{"formula": "WMo₆", "sg": "I4/mmm", "xc": "r²SCAN", "rigidity modulus [GPa]": 131, "Young's modulus E [GPa]": 341, "ν": 0.30, "density ρ [g cm⁻³]": 11.5, "incompressibility K [GPa]": 280, "universal anisotropy index A^U": 0.20}